low-density amorphous InGaZnO4 (5.53 g/cm³), O atom (bonded to 1 In and 3 Zn; 2.58 Å from the defect) at an O vacancy holding one H (charge -1; as H on metal; the missing O was bonded to 1 Ga and 2 Zn; nearest metals Ga at 1.6 Å, Zn at 2.4 Å, Zn at 2.8 Å, Zn at 3.3 Å and Ga at 3.3 Å); LAK on r2SCAN geometries (remark: such values missed their lab check; a learned potential made the glass; metals trap two of the electrons, and in HSE06 such forms are almost never as stable as charge +1; the sign means little, as η is near 1); quadrupole coupling C_Q of ¹⁷O: -3.63 MHz